DFT results

Q: What does r²SCAN give for Ta₄NiPt₃Si₄ (space group P4̄3m)?
A: The calculated density is 12.02 g/cc, the mean NN distance is 2.470 Å, the length of lattice vector a is 5.892 Å, the mean Pt–neighbor distance (8 nearest neighbors) is 2.594 Å and the mean Ni–neighbor distance (8 nearest neighbors) is 2.430 Å.

Q: What does r²SCAN give for Mn2FePt4Ni4 (space group Immm)?
A: The calculated density is 13.52 g/cc, the mean NN distance is 2.572 Å, the length of lattice vector a is 2.736 Å, the unit cell dimension b is 3.530 Å, the lattice constant c is 30.05 Å and the mean Fe–neighbor distance (12 nearest neighbors) is 2.690 Å.

Task: estimate the r²SCAN result for Sn₂Cd₂S₂TeSe (space group Pmm2).
Answer: calculated density 6.009 g/cc, mean NN distance 2.801 Å, mean Se–neighbor distance (6 nearest neighbors) 2.981 Å and mean Te–neighbor distance (6 nearest neighbors) 3.023 Å

Task: estimate the r²SCAN result for TaNbW₂Co₆Ni₆ (space group Imm2).
Answer: calculated density 12.09 g/cc, mean NN distance 2.476 Å, length of lattice vector a 5.110 Å, unit cell dimension b 8.242 Å, lattice constant c 8.790 Å and mean Ta–neighbor distance (12 nearest neighbors) 2.556 Å

Task: estimate the PBEsol result for Ca₂GdYLi₄Pb₄ (space group C2/m).
Answer: calculated density 6.696 g/cc, mean NN distance 2.949 Å, length of lattice vector a 16.88 Å, unit cell dimension b 4.804 Å, lattice constant c 8.315 Å and angle β between the conventional lattice vectors a and c 119.5 °

Task: estimate the r²SCAN result for Cs₃SnBi₃ (space group P1).
Answer: calculated density 5.606 g/cc, mean NN distance 3.415 Å and mean Bi–neighbor distance (2 nearest neighbors) 3.030 Å

Q: What does PBEsol give for Cd4Hg6Se4TeS5 (space group Pm)?
A: The calculated density is 6.824 g/cc, the mean NN distance is 2.575 Å, the length of lattice vector a is 7.397 Å, the unit cell dimension b is 4.261 Å, the lattice constant c is 17.60 Å and the angle β between the conventional lattice vectors a and c is 98.07 °.

Q: What does r²SCAN give for Y6Cu6Te2Se (space group P-62m)?
A: The calculated density is 6.107 g/cc, the mean NN distance is 2.750 Å, the length of lattice vector a is 7.109 Å, the lattice constant c is 7.758 Å, the mean Te–neighbor distance (6 nearest neighbors) is 3.150 Å and the mean Se–neighbor distance (6 nearest neighbors) is 3.070 Å.